compound, system, method, result
reaction RhCp(CO)2* → Rh(cyclo[CCHCHCHCH])(CO)2* + H* on Rh(111) precovered with 5.1 O per nm², supercell area of 1.57 nm², rev-vdW-DF2, "C-H bond length in the transition state (breaking bond) 1.63 Å; absolute value of the transition-state imaginary frequency, frozen slab 693 cm^-1; net QTAIM charge on the adsorbate in the transition state 0.01 e; ZPVE correction to the forward barrier height -0.17 eV"
elementary step CH3NC* + O* → CH2NC* + OH* on Ru(0001), -, rev-vdW-DF2, "C-H bond length in the transition state (breaking bond) 1.49 Å; dTS(H-O), forming bond 1.15 Å; absolute value of the transition-state imaginary frequency, frozen slab 1223 cm^-1; net QTAIM charge on the adsorbate in the transition state -1.16 e; ZPVE correction to the forward barrier height -0.13 eV"
the reaction cyclo[C(CHCH2)CHCHCHCHCH]* → cyclo[C(CHCH)CHCHCHCHCH]* + H* on Mo(110), -, rev-vdW-DF2, "C-H bond length in the transition state (breaking bond) 1.67 Å; absolute value of the transition-state imaginary frequency, frozen slab 888 cm^-1; net QTAIM charge on the adsorbate in the transition state -1.63 e; ZPVE correction to the forward barrier height -0.15 eV"
elementary step CH3C(C)CH* + * → CH3C(C)C* + H* on Ir(111), -, rev-vdW-DF2, "C-H bond length in the transition state (breaking bond) 1.54 Å; absolute value of the transition-state imaginary frequency, frozen slab 917 cm^-1; net QTAIM charge on the adsorbate in the transition state -0.56 e; ZPVE correction to the forward barrier height -0.16 eV"
elementary step CH3N(CH3)CH2CN(CH3)CH3* + * → CH3N(CH2)CH2CN(CH3)CH3* + H* on Ni(111), -, rev-vdW-DF2, "C-H bond length in the transition state (breaking bond) 1.49 Å; absolute value of the transition-state imaginary frequency, frozen slab 1001 cm^-1; net QTAIM charge on the adsorbate in the transition state -0.39 e; ZPVE correction to the forward barrier height -0.18 eV"
"H atom transfer from adsorbed CHNH2 to the Si-terminated (112) surface of tetragonal MoSi2, leaving CNH2*", -, rev-vdW-DF2, "C-H bond length in the transition state (breaking bond) 1.64 Å; absolute value of the transition-state imaginary frequency, frozen slab 771 cm^-1; net QTAIM charge on the adsorbate in the transition state -1.40 e; ZPVE correction to the forward barrier height -0.15 eV"
dissociation of adsorbed cyclo[CH2CHCHCH2CHCHCHCH] into cyclo[CH2CHCHCHCHCHCHCH]* and H* on Cu(111), -, rev-vdW-DF2, "C-H bond length in the transition state (breaking bond) 1.61 Å; absolute value of the transition-state imaginary frequency, frozen slab 959 cm^-1; net QTAIM charge on the adsorbate in the transition state -0.29 e; ZPVE correction to the forward barrier height -0.19 eV"